First-principles data

Pd6NiAg (space group P4/mmm), -0.5% uniaxial strain along [001] by GGA-PBEsol -> energy relative to the unstrained structure 0.121 meV atom⁻¹, applied uniaxial stress (σ > 0 for tension) -0.494 GPa
trigonal AlIn2N2As (space group P3m1), biaxially strained by +2% in the (0001) plane by r²SCAN (remark: doubtful) -> energy relative to the unstrained structure 7.901 meV atom⁻¹